Calculated properties

We ran HSEsol on NaCl-type CrTe and found that its calculated band gap E_g is 0.00 eV. When CrTe (B8_1 (NiAs type), P63/mmc) is measured, the band gap is 0 eV (metallic, no gap). We ran vdW-DF on monoclinic WCr3O12 (Pm) ((001) biaxial strain, ε = +3.6%) and found that its calculated band gap E_g is 1.04 eV. We ran HSE06@PBE on AlInN2 (R3m) (+1% biaxial strain in the (0001) plane) and found that its calculated band gap E_g is 1.91 eV. Experimentally, Al0.5In0.5N (alloy, wurtzite, P63mc) has an optical gap of 2.56 eV (film, sputtered on sapphire, degenerate n-type 10^20-10^21 cm-3, Burstein-Moss shifted). When cubic K3Bi is calculated with hybrid DFT (HSE06), the calculated band gap E_g is 0.74 eV. We ran B3LYP on CuGaSSe (Cc) (-2.4% biaxial strain in the (100) plane) and found that its calculated band gap E_g is 1.90 eV. As measured, unstrained CuGaSSe (I-42d) has an optical gap of 1.92 eV (temperature not clearly stated, probably 77 K, absorption). We ran DFT (PBE) on tetragonal ordered In0.5Al0.5P (P-4m2) (-3% strain along the [001] axis, no transverse cell relaxation) and found that its calculated band gap E_g is 1.68 eV. When In0.5Al0.5P (alloy, F-43m) is measured, the smallest direct gap is 2.61 eV (film, 6e+17 carriers per cm³, p-type cladding layer in laser structure, photoreflectance). We ran DFT (PBEsol) on orthorhombic SrHfO3 (Cmcm) (-0.5% strain applied along the [100] axis) and found that its calculated band gap E_g is 3.82 eV. As measured, unstrained SrHfO3 (cubic perovskite, Pm-3m) has a band gap of 6.1 eV. We ran hybrid DFT (HSE06) on orthorhombic KLaZr2O6 (Pmm2) (keeping the KLaTi2O6 lattice) and found that its calculated band gap E_g is 5.08 eV. We ran DFT (PBE) on monoclinic ordered Al0.75Ga0.25P (Cm) (+3.6% strain applied along the [010] axis) and found that its calculated band gap E_g is 1.33 eV. We ran DFT (PBE) on B27 FeB ((001) biaxial strain, ε = -2.25%) and found that its calculated band gap E_g is 0.00 eV. Measurements on unstrained FeB (Pnma) find a band gap of 0 eV (a metal, no gap). When monoclinic Cs4LiAgV2O8 (Cm) (+3% strain applied along the [100] axis) is calculated with DFT (PBE), the calculated band gap E_g is 3.13 eV. When Al2NI (P-6m2) is calculated with rVV10, the calculated band gap E_g is 0.00 eV. When HfO2 (P42/nmc) (at 10 GPa) is calculated with HSE06@PBE, the calculated band gap E_g is 6.40 eV. Experiment gives HfO2 (phase not stated) at ambient pressure a band gap of 5.6 eV. We ran HSE06@PBE on SiO2 (P6222) (-1% biaxial strain in the (0001) plane) and found that its calculated band gap E_g is 7.40 eV. When unstrained SiO2 (amorphous, fused silica) is measured, the band gap is 9.0 eV (298 K). We ran DFT-LDA on trigonal In2AlP3 (P3m1) (+1.6% strain along the [0001] axis, no transverse cell relaxation) and found that its calculated band gap E_g is 0.70 eV. We ran DFT (PBEsol) on rhombohedral Ta7Co6 (R-3m) (strained +1.5% in shear between [0001] and [11-20]) and found that its calculated band gap E_g is 0.00 eV.